First-principles data

According to r2SCAN meta-GGA, the fcc Cu Σ27(115)[1-10] symmetric tilt grain boundary with a solute O atom (energetically preferred interstitial position, 1.00 nm² of boundary area per solute atom) (remark: this method missed its lab check) has an energy change on moving the solute from an interstitial site in bulk Cu to the segregation site of -0.80 eV. According to r2SCAN meta-GGA, C at the coincidence interface of Cu(111) with C-terminated 3C-SiC(-1-1-1) (lowest-energy interstitial site, 1 solute per 0.72 nm², 13:9 surface-cell coincidence, twist 13.9°, SiC strain -1.4% and -1.4%) (remark: not checked against measurements; an idealized interface, with no sites tried inside the SiC) has an energy change on moving the solute from an interstitial site in bulk Cu to the segregation site of -0.14 eV.